Calculations on substitutional Zn at the Al site of the Σ5 (310)[001] symmetric tilt grain boundary in CsCl-type RhAl (substituting on the most open Al site, one solute atom per 0.84 nm²) with r²SCAN (remark: not checked against measurements) yield a ΔE_seg from a substitutional site in bulk RhAl (negative = attractive) of 0.10 eV.